DFT results

Within DD-PBE0 on HSE06 geometries, a zinc–vacancy defect pair (Zn_Al–V_N) in wurtzite AlN (P6₃mc) (charge +1, spin 1/2, about Cs symmetry, nucleus: N with 4 Al at 1.84 to 1.92 Å, 1.84 Å from the atom with the most spin, mean of 2 alike) is found to have an isotropic ¹⁴N hyperfine coupling a of 5.05 MHz, an axial ¹⁴N hyperfine coupling b (A∥ = a + 2b) of 1.28 MHz, a quadrupole coupling eQVzz/h of ¹⁴N of 0.38 MHz and a net spin on the atom (in its Voronoi cell) of 0.025 electrons.